compound & space group & theory & result \\
\hline
Li2PdH5 & Cmcm & r2SCAN meta-GGA & mean atoms-in-molecules (AIM) charge on Li 0.88 e; mean atoms-in-molecules (AIM) charge on Pd 0.07 e; mean atoms-in-molecules (AIM) charge on H -0.37 e \\
monoclinic FeAg2F6 & No. 12 & r2SCAN+U & EFG Vzz (Ag) 8.13 ×10²¹ V/m²; asymmetry parameter of the electric field gradient at Ag 0.43; EFG Vzz (Fe) -3.07 ×10²¹ V/m²; asymmetry parameter of the electric field gradient at Fe 0.11 \\
monoclinic Rh2CoLi2O6 & No. 12 & r2SCAN+U & net spin moment 0.00 μB/atom \\
tetragonal W7Nb & No. 123 & r2SCAN meta-GGA & density of states at the Fermi energy including spin-orbit interaction 0.32 per eV per atom; cohesive energy including spin-orbit coupling 7.48 eV/atom \\